Computed values

| formula | symmetry | system | method | remark | surface energy γ [J/m^2] |
|---|---|---|---|---|---|
| In3SbTe2 | Immm | (103) surface | RPBE | - | 0.12 |
| La12Y11AlO24(O2)12 | Cm | (010) surface | DFT-r2SCAN | perhaps lowered by a distortion | 1.07 |
| K₂Pb₂Te₃ (010) | Pnma, no. 62 | - | r2SCAN+rVV10 | - | 0.33 |
| Ba₈Sr₈Ti₁₅SnO₄₈ (010) | Imm2, no. 44 | - | DFT-r2SCAN | may be polar | 1.65 |